Within RPBE, Sr2Ag2Al (space group Fdd2) is found to have an Ead of N using RPBE of -0.83 eV.
Within RPBE, a (001)-oriented surface of TiTa2Nb2 (space group I4/mmm) is found to have an Ead of N using RPBE of -2.59 eV.